{"compound": "B₂MgO₆Sr₂", "space_group": "#166", "system": "p-type carriers", "method": "HSE06+SOC", "thermopower at 900 K for a doping level of 1e+18 cm⁻³ [uV/K]": 697, "thermopower at 900 K for a doping level of 1e+19 cm⁻³ [uV/K]": 499, "thermopower at 900 K for a doping level of 1e+20 cm⁻³ [uV/K]": 304, "thermopower at 900 K for a doping level of 1e+21 cm⁻³ [uV/K]": 132}
{"compound": "Li₄O₄Ti", "space_group": "#63", "system": "conduction electrons", "method": "r2SCAN+SOC", "remark": "The electrons are so heavy that they may hop rather than move in bands, which the calculation assumes", "thermopower at 900 K for a doping level of 1e+18 cm⁻³ [uV/K]": -830, "thermopower at 900 K for a doping level of 1e+19 cm⁻³ [uV/K]": -632, "thermopower at 900 K for a doping level of 1e+20 cm⁻³ [uV/K]": -434, "thermopower at 900 K for a doping level of 1e+21 cm⁻³ [uV/K]": -233}
{"compound": "Ag₃Bi₃S₈Ti", "space_group": "#166", "system": "p-type carriers", "method": "HSE06+SOC", "thermopower at 900 K for a doping level of 1e+18 cm⁻³ [uV/K]": 529, "thermopower at 900 K for a doping level of 1e+19 cm⁻³ [uV/K]": 422, "thermopower at 900 K for a doping level of 1e+20 cm⁻³ [uV/K]": 236, "thermopower at 900 K for a doping level of 1e+21 cm⁻³ [uV/K]": 103}
{"compound": "alpha-NaFeO2-type HfN₂Sr", "system": "p-type carriers", "method": "HSE06+SOC", "thermopower at 900 K for a doping level of 1e+18 cm⁻³ [uV/K]": 616, "thermopower at 900 K for a doping level of 1e+19 cm⁻³ [uV/K]": 433, "thermopower at 900 K for a doping level of 1e+20 cm⁻³ [uV/K]": 253, "thermopower at 900 K for a doping level of 1e+21 cm⁻³ [uV/K]": 135}
{"compound": "AgK₂P", "space_group": "#63", "system": "conduction electrons", "method": "r2SCAN+SOC", "thermopower at 900 K for a doping level of 1e+18 cm⁻³ [uV/K]": -561, "thermopower at 900 K for a doping level of 1e+19 cm⁻³ [uV/K]": -365, "thermopower at 900 K for a doping level of 1e+20 cm⁻³ [uV/K]": -185, "thermopower at 900 K for a doping level of 1e+21 cm⁻³ [uV/K]": -86}
{"compound": "majindeite (Mg₂Mo₃O₈)", "system": "p-type carriers", "method": "HSE06+SOC", "remark": "The holes are so heavy that they may hop rather than move in bands, which the calculation assumes", "thermopower at 900 K for a doping level of 1e+18 cm⁻³ [uV/K]": 874, "thermopower at 900 K for a doping level of 1e+19 cm⁻³ [uV/K]": 676, "thermopower at 900 K for a doping level of 1e+20 cm⁻³ [uV/K]": 477, "thermopower at 900 K for a doping level of 1e+21 cm⁻³ [uV/K]": 276}
{"compound": "B₂Ir₃Tm", "space_group": "#191", "system": "p-type carriers", "method": "r2SCAN+SOC", "remark": "The undoped crystal's own electrons and holes change the coefficient by 10 μV/K or more up to 10²¹ per cm³ at 300 K, up to 10²¹ at 600 K and up to 10²¹ at 900 K, and the second set's often at heavier doping and lower temperature too. Those values, of which some even have their sign reversed, hang on the overlap, and on giving electrons and holes the same relaxation time. r2SCAN can close a real gap. In the DFT code and without spin-orbit coupling, HSE06 gives these bands no gap", "thermopower at 900 K for a doping level of 1e+18 cm⁻³ [uV/K]": -29, "thermopower at 900 K for a doping level of 1e+19 cm⁻³ [uV/K]": -29, "thermopower at 900 K for a doping level of 1e+20 cm⁻³ [uV/K]": -29, "thermopower at 900 K for a doping level of 1e+21 cm⁻³ [uV/K]": -29}
{"compound": "beta-O₂Te", "system": "p-type carriers", "method": "HSE06+SOC", "thermopower at 900 K for a doping level of 1e+18 cm⁻³ [uV/K]": 649, "thermopower at 900 K for a doping level of 1e+19 cm⁻³ [uV/K]": 452, "thermopower at 900 K for a doping level of 1e+20 cm⁻³ [uV/K]": 258, "thermopower at 900 K for a doping level of 1e+21 cm⁻³ [uV/K]": 94}
{"compound": "GeHfSe", "space_group": "#129", "system": "p-type carriers", "method": "HSE06+SOC", "thermopower at 900 K for a doping level of 1e+18 cm⁻³ [uV/K]": 23, "thermopower at 900 K for a doping level of 1e+19 cm⁻³ [uV/K]": 24, "thermopower at 900 K for a doping level of 1e+20 cm⁻³ [uV/K]": 35, "thermopower at 900 K for a doping level of 1e+21 cm⁻³ [uV/K]": 67}
{"compound": "Sn5O6", "space_group": "P21/c", "system": "electrons", "method": "HSE06+SOC", "thermopower at 900 K for a doping level of 1e+18 cm⁻³ [uV/K]": -650, "thermopower at 900 K for a doping level of 1e+19 cm⁻³ [uV/K]": -452, "thermopower at 900 K for a doping level of 1e+20 cm⁻³ [uV/K]": -258, "thermopower at 900 K for a doping level of 1e+21 cm⁻³ [uV/K]": -94}
{"compound": "GeS₆Si₂", "space_group": "#15", "system": "conduction electrons", "method": "r2SCAN+SOC", "thermopower at 900 K for a doping level of 1e+18 cm⁻³ [uV/K]": -680, "thermopower at 900 K for a doping level of 1e+19 cm⁻³ [uV/K]": -483, "thermopower at 900 K for a doping level of 1e+20 cm⁻³ [uV/K]": -291, "thermopower at 900 K for a doping level of 1e+21 cm⁻³ [uV/K]": -116}
{"compound": "O₆SnTi₂", "space_group": "#162", "system": "p-type carriers", "method": "r2SCAN+SOC", "thermopower at 900 K for a doping level of 1e+18 cm⁻³ [uV/K]": 824, "thermopower at 900 K for a doping level of 1e+19 cm⁻³ [uV/K]": 625, "thermopower at 900 K for a doping level of 1e+20 cm⁻³ [uV/K]": 428, "thermopower at 900 K for a doping level of 1e+21 cm⁻³ [uV/K]": 239}
{"compound": "O₇Pt₂Tl₂", "space_group": "#227", "system": "p-type carriers", "method": "HSE06+SOC", "thermopower at 900 K for a doping level of 1e+18 cm⁻³ [uV/K]": 691, "thermopower at 900 K for a doping level of 1e+19 cm⁻³ [uV/K]": 494, "thermopower at 900 K for a doping level of 1e+20 cm⁻³ [uV/K]": 300, "thermopower at 900 K for a doping level of 1e+21 cm⁻³ [uV/K]": 135}
{"compound": "CaLaAgF6", "space_group": "P3", "system": "electrons", "method": "HSE06+SOC", "thermopower at 900 K for a doping level of 1e+18 cm⁻³ [uV/K]": -588, "thermopower at 900 K for a doping level of 1e+19 cm⁻³ [uV/K]": -391, "thermopower at 900 K for a doping level of 1e+20 cm⁻³ [uV/K]": -201, "thermopower at 900 K for a doping level of 1e+21 cm⁻³ [uV/K]": -63}
{"compound": "wurtzite CdS", "space_group": "#186", "system": "conduction electrons", "method": "r2SCAN+SOC", "thermopower at 900 K for a doping level of 1e+18 cm⁻³ [uV/K]": -410, "thermopower at 900 K for a doping level of 1e+19 cm⁻³ [uV/K]": -221, "thermopower at 900 K for a doping level of 1e+20 cm⁻³ [uV/K]": -79}
{"compound": "alpha-cristobalite O₂Si", "space_group": "#92", "system": "p-type carriers", "method": "r2SCAN+SOC", "thermopower at 900 K for a doping level of 1e+18 cm⁻³ [uV/K]": 830, "thermopower at 900 K for a doping level of 1e+19 cm⁻³ [uV/K]": 632, "thermopower at 900 K for a doping level of 1e+20 cm⁻³ [uV/K]": 435, "thermopower at 900 K for a doping level of 1e+21 cm⁻³ [uV/K]": 246}